| compound | space group | theory | result |
|---|---|---|---|
| GaB₂P₂Sb | P3m1, No. 156 | PET-MAD-S 1.6 (machine-learned potential) | VRH shear modulus G 80.13 GPa; Young's modulus E in the Hill approximation 192.7 GPa; C11 217.3 GPa; C12 55.66 GPa; C13 40.72 GPa; C33 264.0 GPa |
| Zr₄ZnInC₂ | P6̄m2, No. 187 | PET-OMat-S (machine-learned potential) | VRH shear modulus G 61.54 GPa; Young's modulus E in the Hill approximation 154.3 GPa; C11 224.6 GPa; C12 70.32 GPa; C13 51.04 GPa; C33 163.0 GPa |
| Co₂MgSi | Immm, No. 71 | SevenNet-l3i5 (machine-learned potential) | VRH shear modulus G 13.30 GPa; Young's modulus E in the Hill approximation 38.88 GPa; Poisson's ratio (Voigt–Reuss–Hill average) 0.461; longitudinal acoustic velocity (polycrystalline average) 5.505 km s⁻¹; aggregate shear-wave velocity VS 1.481 km s⁻¹; θD from the mean sound velocity 221.9 K |
| Li₂MgSnSe₄ | Pc, No. 7 | SevenNet-0 (machine-learned potential) | VRH shear modulus G 10.37 GPa; Young's modulus E in the Hill approximation 27.51 GPa; highest Gamma-point phonon wavenumber of the calculated cell 297.1 cm-1; Poisson's ratio (Voigt–Reuss–Hill average) 0.327; longitudinal acoustic velocity (polycrystalline average) 3.299 km s⁻¹; aggregate shear-wave velocity VS 1.672 km s⁻¹ |